Computed values

## TiAuAl (P63/mmc), (11-20) surface, 4.4 Å film
GGA-PBEsol results
density of states within about 0.2 eV of the Fermi level: 1.248 states/eV per atom

## BaCu2GaS4(100) slab (I-42m), 15.8 Å slab
GGA-PBEsol results
remark: doubtful: the cell's symmetry or starting geometry may have kept it from a lower structure
density of states within about 0.2 eV of the Fermi level: 0.584 states/eV per atom